First-principles data

Compound, Case, Functional, Mean q_B(Ce) [e], Mean q_B(Zr) [e], Mean q_B(O) [e]
antipolar orthorhombic (Pbca) ZrO2 with Ce on 6.25% of the cation sites, "clamped to the polar phase's (111) plane at +1% biaxial strain, in its own lowest orientation, one quasi-random Zr30Ce2O64 cell", r2SCAN+rVV10, 2.42, 2.69, -1.34